DFT results

Hf3Zr (Pmm2), on the lattice of Sc3Zr; HISS+SOC; theoretical band-gap energy 0.00 eV
ZrAuGe2 (P4/mmm); DFT-LDA (remark: without LO-TO splitting); highest-frequency Γ mode without LO–TO splitting 219 cm⁻¹
W3TiSi8 (P4/mmm); PET-OMAD-S (machine-learned potential); volume 13.5 Å^3/atom
Ga2PSb (P-4m2); PET-OMAD-S (machine-learned potential); volume 24.0 Å^3/atom
L12 FeCu3; r2SCAN meta-GGA (remark: not the ground state); formation energy from the elements 0.22 eV atom⁻¹
Ag2MgSnCl6 (R3); PET-MAD-S 1.6 (machine-learned potential); G_VRH 8.94 GPa; VRH-averaged elastic modulus E 24.92 GPa; elastic modulus C11 55.41 GPa; elastic modulus C12 35.29 GPa; elastic modulus C13 32.98 GPa; elastic modulus C33 43.00 GPa
Na2Rb2SSe (P4mm); DD-RSH-CAM; theoretical lowest direct bandgap 3.164 eV
ZnSc4C2S (P-6m2); DFT (PBEsol); elastic modulus C33 72.51 GPa; elastic modulus C44 15.36 GPa; ν_VRH 0.331; longitudinal wave velocity of the polycrystalline aggregate 5.605 km s⁻¹; polycrystalline transverse sound velocity 2.817 km s⁻¹; Debye temperature from elastic constants 373.7 K
Na2CuAs (Cmcm), +2% uniaxial strain along [001]; SevenNet-l3i5 (machine-learned potential); E(ε) − E(0) 0.894 meV atom⁻¹; σ (uniaxial, tension positive) 0.659 GPa
BaAgIn2 (R3m); r²SCAN+SOC; electronic density of states near the Fermi level (within about 0.2 eV) 0.466 states/eV per atom; average electron speed at the Fermi level 5.992 10⁵ m/s
Pd4CuIn3 (P4/mmm), on the lattice of Pd4CuAl3; DFT (PBEsol); electrical resistivity at 300 K 4.8 μΩ-cm
K2AuAs (Cmcm); PET-OMAD-S+D3(BJ) (machine-learned potential); bulk modulus B_0 28 GPa